crystal  symmetry  theory  formation energy [eV/atom]
Fe6GaSi  P-6m2  r2SCAN meta-GGA  -0.13
AgInSnTe<sub>4</sub>  I-4, no. 82  HSE06 hybrid DFT  -0.32
Sn<sub>4</sub>PbMgSe<sub>6</sub>  C2/m, no. 12  r2SCAN meta-GGA  -0.61
CsNa<sub>5</sub>As<sub>2</sub>  Immm, no. 71  DFT-LDA  -0.46